r2SCAN+U+rVV10 gives a (1 0 0) slab of MnZnGeO4 [Pnma, No. 62] (remark: about 1.2 eV more on a face of like energy) a semilocal EA of 2.93 eV and a VBM depth below vacuum (semi-local functional) of 4.60 eV.
r2SCAN+rVV10 gives a (0 0 1) slab of NdTlTe4 [P4/nbm, No. 125] (remark: 4f levels left out) a semilocal EA of 3.46 eV and a VBM depth below vacuum (semi-local functional) of 3.74 eV.
r2SCAN+rVV10 predicts that a (0 0 1) slab of TiCr2O8 [C2/m, No. 12] has a semilocal EA of 6.96 eV and a VBM depth below vacuum (semi-local functional) of 8.75 eV.
r2SCAN+rVV10 predicts that the (010) surface of ScSbO4 [Cmmm] has a semilocal EA of 5.60 eV and a VBM depth below vacuum (semi-local functional) of 7.94 eV.
r2SCAN+rVV10 predicts that a (0 0 1) slab of Mg4CsP3 [P4/mmm, No. 123] has a semilocal EA of 0.80 eV and a VBM depth below vacuum (semi-local functional) of 2.48 eV.
r2SCAN+rVV10 predicts that a (1 0 0) slab of CdCu2GeTe2S2 [C2, No. 5] has a semilocal EA of 4.25 eV and a VBM depth below vacuum (semi-local functional) of 4.69 eV.
DFT (r2SCAN) predicts that a (1 0 0) slab of SrGeO3 [P2_1/c, No. 14] has a semilocal EA of 3.18 eV and a VBM depth below vacuum (semi-local functional) of 7.20 eV.
r2SCAN+rVV10 gives the (010) surface of KSbO2 [C2/c] a semilocal EA of 1.95 eV and a VBM depth below vacuum (semi-local functional) of 4.11 eV.
r2SCAN+rVV10 predicts that a (0001) slab of Er2SiI2 [R-3m, No. 166] (remark: 4f levels left out) has a semilocal EA of 4.45 eV and a VBM depth below vacuum (semi-local functional) of 4.54 eV.
r2SCAN+rVV10 predicts that a (1 1 -2) slab of SnZnAg2Se3S [Cm, No. 8] (remark: a learned potential puts a cut that couldn't be used 0.09 J/m² lower) has a semilocal EA of 5.09 eV and a VBM depth below vacuum (semi-local functional) of 5.38 eV.
DFT (r2SCAN) predicts that a (1 0 -1) slab of SnBaO3 [C2/c, No. 15] (remark: about 1.1 eV less on a face of like energy) has a semilocal EA of 3.98 eV and a VBM depth below vacuum (semi-local functional) of 6.81 eV. Experimentally, SnBaO3 (Pm-3m) has an electron affinity of 3.91 eV and an ionisation energy of 7.01 eV.
r2SCAN+rVV10 gives the (010) surface of Cd2ZnTe3 [Cc] a semilocal EA of 4.26 eV and a VBM depth below vacuum (semi-local functional) of 5.52 eV.